Q: What does WC give for the (010) surface of InGaAlP3 (Cc) (11.9 Å film)?
A: The ionization energy is 5.2 eV.

Q: What does r2SCAN give for a sheet of HfTeSe4?
A: The ionization energy is 5.8 eV.

Task: estimate the r2SCAN+rVV10 result for the (11-20) surface plane of sodium rhodium sulfide NaRhS$_2$ (P-3m1) (10.8 Å thin film).
Answer: ionization energy 4.8 eV

Q: What does r2SCAN give for a Ga$_2$GeSe(110) slab (I-42d) (6.1 Å thin film)?
A: The ionization energy is 5.0 eV.